orthorhombic niobium tungsten molybdenum sulfide NbW2MoS8 (Pmm2) ((010) biaxial strain, ε = +1%) was studied in GFN1-xTB (tight binding), where its DOS within ~0.4 eV of E_F equals 0.305 states/eV per atom, its strain energy E_s equals 2.231 meV atom⁻¹ and its mean biaxial stress (tension positive) equals 1.867 GPa.

Within DFT-PBEsol, ZrSi5C3Ge3 (Pm) is found to have a DOS within ~0.4 eV of E_F of 0.310 states/eV per atom.

Ge3Sb2Se3Te3 (C2/m) (+1.6% biaxial strain in the (001) plane) was studied in DFT (LDA), where its DOS within ~0.4 eV of E_F equals 0.304 states/eV per atom, its strain energy E_s equals 4.563 meV atom⁻¹ and its mean biaxial stress (tension positive) equals 1.672 GPa.

orthorhombic tantalum tungsten rhenium selenide TaW2ReSe8 (Pmm2) was studied in r2SCAN+rVV10, where its DOS within ~0.4 eV of E_F equals 0.319 states/eV per atom and its spin polarization around the Fermi energy equals 12.41 %.

rhombohedral elemental bismuth was studied in DFT-PBEsol, where its DOS within ~0.4 eV of E_F equals 0.196 states/eV per atom and its ΔE relative to Pm-3m equals -38.00 meV atom⁻¹.

Within AM05, hexagonal zirconium manganese cobalt telluride Zr12MnCoTe4 (P-62m) is found to have a DOS within ~0.4 eV of E_F of 0.816 states/eV per atom.

Within DFT (LDA), tetragonal hafnium zirconium niobium oxide HfZr2NbO8 (P-4m2) ((001) biaxial strain, ε = -1.5%) (remark: doubtful: the average over energy may be far from the value at the Fermi level itself, and can even change the other way) is found to have a DOS within ~0.4 eV of E_F of 0.263 states/eV per atom.

HfNbTi2O8 (Cmm2) was studied in WC (remark: doubtful), where its DOS within ~0.4 eV of E_F equals 0.354 states/eV per atom and its spin polarization around the Fermi energy equals 27.60 %.